First-principles data

Ge(100)-(2×1), with one H on each dimer atom, band of the symmetric C-H stretch of CH2 bonded to C and N (2 modes per cell) at the reacting site after the step Ge-H* + Hf(NEtMe)4 → Ge-Hf(NEtMe)3* + HNEtMe, 1.3 nm² cell
functional: DFT-PBEsol
remark: not checked against measurements; the product may have lower forms; rough, from few k-points
in-plane IR intensity per cell (x + y): 230 km/mol

Si(100)-(2×1):H with one H per dimer atom, full inhibitor layer of 3-hexyne (bound by hexyne + H* → C6H11*), inhibitor coverage 3.4 nm⁻² (molecules), 1.18 nm² cell
functional: ωB97M-V//r2SCAN+rVV10
remark: r2SCAN+rVV10 missed its lab check on layers' densities and losses; this layer may not form
average reaction energy per molecule: -2.15 eV
re-adsorption reaction energy of the least strongly bound molecule: -2.12 eV

a-In-Ga-Zn-O (In:Ga:Zn = 1:3:6) containing an O_i defect, at a site where it rests at charge 0 as a peroxide ion, with O bonded to Ga at 2.25 Å, In at 2.27 Å, and O bonded to Ga at 1.92 Å, Zn at 2.03 Å, Zn at 2.27 Å
functional: DFT-HSE06
remark: a learned potential made the glass; not checked against measurements, and a related check on crystals missed; a single hole may be bound too weakly; one site in one model
U_eff: -0.59 eV

Ta vacancy in a stack of amorphous HfO2 between TaN(001) electrodes with 4.8 more O per nm², site in the electrode's interface layer (interface 1), CN(N) = 5, CN(O) = 1, 8.0×10¹³ cm⁻²
functional: DFT-PBEsol
remark: one site in one model; includes a wider rearrangement of the stack; only its sign was checked against measurements
change in the barrier to electrons at the gate electrode (positive when the effective work function goes up): 0.16 eV

Si0.5Ge0.5(100), with OH on each dimer's Si and H on its Ge, on alternate sides of the row, etch step (*Ge)(*GeH)(*Si)Si(OH) + HBr(g) → (*Ge)(*GeH)SiBr(OH) + *SiH (HBr breaking the Si-Si back bond), at the Si that starts bonded to O at 1.66, Si at 2.36, Ge at 2.40 and Ge at 2.47 Å, whose 2.36 Å bond breaks, 1.22 nm² cell
functional: r2SCAN+rVV10
remark: one random arrangement of the alloy; other bonds change too
product Si-Br bond length (new bond): 2.33 Å
product Si-H bond length (new bond): 1.50 Å

thermal ALD cycle RuOF₄ / purge / (CH₃)₃CNH₂ / purge for Ru on Ru(0001), doses: 10 Pa for 2 s then 100 Pa for 10 s, with 5 s purges
functional: a mean-field microkinetic model on optB88-vdW//rev-vdW-DF2 (worse than guessing on published processes)
remark: this model missed its lab check; no growth of Ru, with solid RuO2 favoured; that may be false, as this functional puts deposition too far uphill; not yet steady
net number of Ru atoms deposited per unit area per cycle at 400 °C: 0.00 atoms/nm²

the reaction MoO(HCl)NCl3* → MoONCl3* + HCl* on Mo/N-terminated β-Mo2N(001)
functional: r2SCAN+rVV10//rev-vdW-DF2
remark: this method puts whole depositions too far uphill
reaction energy relative to isolated adsorbed species, without coadsorbate interactions: -0.07 eV

SiH₃Cl on the mixed cobalt/silicon-terminated CoSi₂ (110) surface
functional: RPBE//rev-vdW-DF2
remark: the same calculation in rev-vdW-DF2 missed its lab check; some starts fell apart, so it may be short-lived
chemisorption or physisorption energy (negative if bound): 0.16 eV
E_form (ref. SiH₄(g), HCl(g), H₂(g)): -0.52 eV

BH₂F/W(110)
functional: optB88-vdW//rev-vdW-DF2
remark: the same calculation in rev-vdW-DF2 missed its lab check on binding energies
G_ads (harmonic), 10 Pa, 200 °C: -0.84 eV
G_ads (harmonic), 10 Pa, 300 °C: -0.58 eV
G_ads (harmonic), 10 Pa, 400 °C: -0.33 eV

polar orthorhombic (Pca21) ZrO₂ with K on 6.25% of the cation sites and compensating vacancies on 4.69% of the O sites, fully relaxed Zr₃₀K₂O₆₁ supercell, one special quasi-random structure
functional: DFT (LDA)
remark: not checked against measurements; a more distorted form of the stress-free polar phase is lower
unit-cell dimension a: 5.230 Å
lattice constant b: 5.000 Å
unit-cell parameter c: 5.085 Å

gas-phase ion-pair formation e⁻ + Mo(iPrCp)2H2 → Mo(iPrCp)2H⁺ (rearranged) + H⁻ + e⁻
functional: B2GP-PLYP-D3(BJ)//ωB97X-D3(BJ)
remark: not checked against measurements; a ground state's spin is unsure
thermochemical reaction threshold ΔE(0 K): 8.00 eV

zinc blende boron nitride, Ni incorporated on the B sublattice (Ni_B), 1×10^20 uncharged defects per cm³, each with 3 unpaired electrons
functional: HSE06 (partly with r2SCAN force constants) + T-matrix and Boltzmann transport
remark: the same calculation in r2SCAN missed its lab check; leaves out scattering by the defect's spin or reorientation; from a small supercell, whose images affect the defect strongly
κ_lat(200 K): 600 W/m-K
κ_lat(400 K): 338 W/m-K
κ_lat(600 K): 285 W/m-K

gaseous WO(NH2), name: amidooxotungsten
functional: r2SCAN-D4//ωB97X-D3(BJ)
remark: not checked against measurements
first vertical ionization energy: 8.24 eV
E(neutral) − E(anion) with both at the neutral equilibrium geometry: 0.94 eV

gas-phase dissociation W(CO)(NH3)⁻ → W(NH3)⁻ (as loosely held pieces) + CO
functional: ωB97M-V//ωB97X-D3(BJ)
remark: not checked against measurements; spin-contaminated
ΔE_diss(0 K): 1.75 eV

the 180° domain wall on (21-30) in wurtzite SiC, an IDB* with a kink every 2½ cells, whose step moves those kinks
functional: HSE06 on r2SCAN+rVV10 geometries
remark: not checked against measurements; small changes of the gap are unreliable
computed band gap Eg (of a single domain, on the supercell's k-mesh): 3.21 eV
computed band gap Eg (with the walls, on the supercell's k-mesh): 3.28 eV
ΔEv (relative to single domain): 0.01 eV
ΔEc relative to a single domain: 0.08 eV

Ta (tantalum) [Im-3m, No. 229], Ru impurity
functional: optB86b-vdW on r2SCAN geometries
remark: the same calculation in r2SCAN missed its lab check; this route is in doubt
equilibrium Ea for interstitial diffusion, from the ground-state site: 4.61 eV